r²SCAN+rVV10 run on one Re atom on free-standing monolayer 1H-MoS2 with Re in place of one Mo, at the saddle point for penetration through the sheet finished: d_min(Re-Re) = 2.41 Å, E_def of the sheet = 6.66 eV